Simulation summary

Bi<sub>2</sub>AuPd (space group P-3m1, no. 164) / r2SCAN / density of states at the Fermi level with spin-orbit coupling: 0.41 per eV per atom
BaMgSnSb2 (space group Cmc2_1) / r2SCAN+rVV10 / density of states at the Fermi level with spin-orbit coupling: 0.08 per eV per atom
Hf2RuSi2 (space group C2/m) / r2SCAN / density of states at the Fermi level with spin-orbit coupling: 0.35 per eV per atom / cohesive energy per atom with spin-orbit coupling (SOC): 6.40 eV atom⁻¹
Ta3Nb2Fe2 (space group I4/mmm) / r2SCAN / density of states at the Fermi level with spin-orbit coupling: 0.65 per eV per atom / cohesive energy per atom with spin-orbit coupling (SOC): 6.37 eV atom⁻¹
Ga<sub>3</sub>Au<sub>4</sub>CuLa<sub>2</sub> (space group P-4m2, no. 115) / r2SCAN / density of states at the Fermi level with spin-orbit coupling: 0.43 per eV per atom
Sn<sub>3</sub>Pd<sub>4</sub>YSr<sub>2</sub> (space group P-4m2, no. 115) / r2SCAN / density of states at the Fermi level with spin-orbit coupling: 0.46 per eV per atom
Ni<sub>2</sub>HfLa (space group P4/mmm, no. 123) / r2SCAN / density of states at the Fermi level with spin-orbit coupling: 0.82 per eV per atom / cohesive energy per atom with spin-orbit coupling (SOC): 5.06 eV atom⁻¹
PtVSe5 (space group Cmcm) / r2SCAN+rVV10 / density of states at the Fermi level with spin-orbit coupling: 0.21 per eV per atom